First-principles data

When LiBeBO3 [P-1] is calculated with DFT-HSE06, the calculated band gap is 8.23 eV.
When a (2 0 1)-oriented monoclinic Zr₂Hf₂N₃ surface [No. 12] is calculated with DFT-PBEsol, the surface energy is 2.06 J/m².
We ran DFT-r2SCAN on a dilute solid solution of lead in orthorhombic GaV₃C [No. 63] and found that its heat of solution of Pb on Ga's site is 1.53 eV, its heat of solution of Pb on Ga's site at saturation is 1.53 eV and its change of volume by one atom of Pb on Ga's site is 8.8 Å³.
We ran HSE06+D3 on trigonal zirconium diselenide [No. 164] and found that its net moment is 0.00 μB per atom.
We ran DFT-r2SCAN on a (1 0 1)-oriented orthorhombic TcMoHf surface [No. 74] and found that its surface energy is 2.99 J/m².
We ran DFT-r2SCAN on tetragonal In₈Ag [No. 139] and found that its energy of formation is 0.02 eV per atom.
We ran DFT-r2SCAN on tetragonal AlCoFe₂ [No. 129] and found that its energy of formation is -0.26 eV per atom.
We ran r2SCAN+D4 on tetragonal Li₄OI₂ [No. 139] and found that its bulk modulus is 22 GPa.
When a (0 1 0)-oriented orthorhombic RhNi₃Ge₂ surface [No. 26] (no spin) is calculated with DFT-r2SCAN, the surface energy is 1.79 J/m².
We ran DFT-r2SCAN on a (3 1 4)-oriented tetragonal AlCo₄Mn₃ surface [No. 139] and found that its work function is 4.26 eV.
We ran DFT-r2SCAN on Co3Ir7 [C2/m] and found that its density is 18.92 g/cm³, its energy above competing phases is 41 meV/atom, its cohesive energy is 6.36 eV/atom and its states at Fermi level is 1.01 per eV per atom.
We ran r2SCAN+rVV10 on tetragonal Zn₂Sc₅Sb [No. 140] and found that its net moment is 0.00 μB per atom.
When cubic Os₄Na₃O₁₂ [No. 204] is calculated with r2SCAN+rVV10, the volume is 11.2 Å³ per atom.
When rock-salt HfN [Fm-3m] is calculated with RPA on RPBE's orbitals, for r2SCAN's lowest face, the surface energy by the RPA is 1.92 J/m².
When a (0 1 0)-oriented orthorhombic AlCd₂AgO₄ surface [No. 31] is calculated with DFT-r2SCAN, the surface energy is 0.79 J/m².
We ran DFT-r2SCAN on monoclinic HoLiO₂ [No. 14] and found that its binding energy of a hydrogen-like donor is 61.01 meV, its orbital radius of a hydrogen-like donor is 9.7 Å and its static permittivity that screens a point charge is 12.2.
When a (1 1 2)-oriented chalcopyrite-type CuPN₂ surface is calculated with DFT-r2SCAN (remark: may be polar), the surface energy is 1.63 J/m².
We ran DFT-r2SCAN on monoclinic Pd₃Sb₂S₂ [No. 12] and found that its bulk modulus is 65 GPa.
We ran the study of doping limits (r2SCAN, against HSE06's band edges) on V2O3(SO4)2 [C2/c] and found that its p-type doping limit above the valence-band top is 1.57 eV.
We ran DFT-r2SCAN on tetragonal Al₂BiSe₄ [No. 126] and found that its bulk modulus is 23 GPa.
When trigonal Ru₁₆TiBi₇O₄₈ [No. 162] is calculated with DFT-r2SCAN, the largest atomic moment is 1.29 μB, the magnetisation is 0.00 T and the lead of parallel spins over the best other order is -60 meV per magnetic atom.
We ran DFT-r2SCAN on Hf6ZrTi [P-6m2] and found that its shear modulus is 57 GPa and its Young's modulus is 146 GPa.
We ran the study of a defect in HSE06 (with r2SCAN's lattice and size correction) on Zn at the Si position (Zn_{Si}) in 24R-silicon carbide and found that its defect's donor level by HSE06, below the conduction-band bottom is 2.50 eV, its defect's acceptor level by HSE06, above the valence-band top is 0.78 eV and its defect's deepest level by HSE06, from the nearer band edge is 1.26 eV.
When the F interstitial (Fᵢ) in B31 nickel monosilicide is calculated with DFT-r2SCAN (remark: with the framework broken), the binding energy of one added F atom is -0.35 eV.